{"compound": "P42/nmc tetragonal ZrO2, Er on 6.25% of cation sites, compensating O vacancies on 1.56% of O sites", "system": "εxx = εyy = +2% referred to the polar phase's (001) plane, this phase's own lowest-energy orientation, one SQS realization, Zr30Er2O63", "method": "DFT-LDA", "remark": "the same calculation in r2SCAN+rVV10 missed its lab check; the tetragonal cell is distorted, and is tetragonal only on average", "total energy relative to the ferroelectric orthorhombic (Pca2_1) film [meV per formula unit]": 13.8}
{"compound": "P42/nmc tetragonal HfO2, In on 6.25% of cation sites, compensating O vacancies on 1.56% of O sites", "system": "εxx = εyy = 0% referred to the polar phase's (001) plane, this phase's own lowest-energy orientation, one SQS realization, Hf30In2O63", "method": "r2SCAN+rVV10", "remark": "this method missed its lab check; the tetragonal cell is distorted, and is tetragonal only on average", "total energy relative to the ferroelectric orthorhombic (Pca2_1) film [meV per formula unit]": 53.7}
{"compound": "polar orthorhombic (Pca21) ZrO2 with La on 6.25% of the cation sites and Nb on 6.25% of the cation sites", "system": "clamped to the polar phase's (001) plane at +2% biaxial strain, in its own lowest orientation, one quasi-random Zr28La2Nb2O64 cell", "method": "DFT (r2SCAN)", "remark": "not checked against measurements", "total energy relative to the ferroelectric orthorhombic (Pca2_1) film [meV per formula unit]": -9.7}
{"compound": "ZrO2, o-phase, Pbca, antipolar", "system": "epitaxially strained to the (011) plane of the polar phase at +2% biaxial strain, in its own lowest-energy orientation", "method": "DFT-LDA", "remark": "not checked against measurements", "total energy relative to the ferroelectric orthorhombic (Pca2_1) film [meV per formula unit]": -5.2}
{"compound": "strontium-doped Hf0.5Zr0.5O2, monoclinic P21/c polymorph, 3.12% cation-site substitution, 1.56% of O sites vacant as compensation", "system": "εxx = εyy = +1% referred to the polar phase's (111) plane, this phase's own lowest-energy orientation, one SQS realization, Zr16Hf15SrO63", "method": "DFT (PBEsol)", "remark": "not checked against measurements", "total energy relative to the ferroelectric orthorhombic (Pca2_1) film [meV per formula unit]": 23.5}
{"compound": "tetragonal (P42/nmc) Hf0.5Zr0.5O2 with Ba on 3.12% of the cation sites and compensating vacancies on 1.56% of the O sites", "system": "clamped to the polar phase's (111) plane at -3% biaxial strain, in its own lowest orientation, one quasi-random Zr16Hf15BaO63 cell", "method": "DFT-LDA", "remark": "the same calculation in r2SCAN+rVV10 missed its lab check; the tetragonal cell is distorted, and is tetragonal only on average", "total energy relative to the ferroelectric orthorhombic (Pca2_1) film [meV per formula unit]": -27.4}
{"compound": "polar orthorhombic (Pca21) HfO2 with La on 6.25% of the cation sites and compensating vacancies on 1.56% of the O sites", "system": "clamped to the polar phase's (001) plane at +1% biaxial strain, in its own lowest orientation, one quasi-random Hf30La2O63 cell", "method": "DFT-LDA", "remark": "not checked against measurements", "total energy relative to the ferroelectric orthorhombic (Pca2_1) film [meV per formula unit]": -5.5}
{"compound": "P42/nmc tetragonal HfO2, Sc on 12.5% of cation sites, compensating O vacancies on 3.12% of O sites", "system": "εxx = εyy = +2% referred to the polar phase's (111) plane, this phase's own lowest-energy orientation, one SQS realization, Hf28Sc4O62", "method": "DFT (r2SCAN)", "remark": "the same calculation in r2SCAN+rVV10 missed its lab check; the tetragonal cell is distorted, and is tetragonal only on average", "total energy relative to the ferroelectric orthorhombic (Pca2_1) film [meV per formula unit]": -5.2}
{"compound": "antipolar orthorhombic Pbca HfO2 with cation fractions of 6.25% lanthanum and 6.25% tantalum", "system": "εxx = εyy = 0% referred to the polar phase's (001) plane, this phase's own lowest-energy orientation, one SQS realization, Hf28La2Ta2O64", "method": "DFT-LDA", "remark": "not checked against measurements", "total energy relative to the ferroelectric orthorhombic (Pca2_1) film [meV per formula unit]": -16.6}
{"compound": "polar orthorhombic (Pca21) ZrO2 with uncompensated vacancies on 1.56% of the O sites", "system": "clamped to the polar phase's (001) plane at 0% biaxial strain, in its own lowest orientation, Zr32O63 cell", "method": "HSE06 on r2SCAN+rVV10 geometries", "remark": "not checked against measurements", "total energy relative to the ferroelectric orthorhombic (Pca2_1) film [meV per formula unit]": 0.0}
{"compound": "polar orthorhombic (Pca21) ZrO2 with N on 3.12% of the anion sites and compensating vacancies on 1.56% of the O sites", "system": "coherent with the polar phase's (111) plane at 0% biaxial strain, in its own energetically preferred orientation, Zr32O61N2 simulation cell", "method": "r2SCAN+rVV10", "remark": "not checked against measurements", "total energy relative to the ferroelectric orthorhombic (Pca2_1) film [meV per formula unit]": 0.0}
{"compound": "P42/nmc tetragonal HfO2, Be on 3.12% of cation sites, compensating O vacancies on 1.56% of O sites", "system": "εxx = εyy = -2% referred to the polar phase's (001) plane, this phase's own lowest-energy orientation, one SQS realization, Hf31BeO63", "method": "r2SCAN+rVV10", "remark": "this method missed its lab check; the tetragonal cell is distorted, and is tetragonal only on average", "total energy relative to the ferroelectric orthorhombic (Pca2_1) film [meV per formula unit]": 22.1}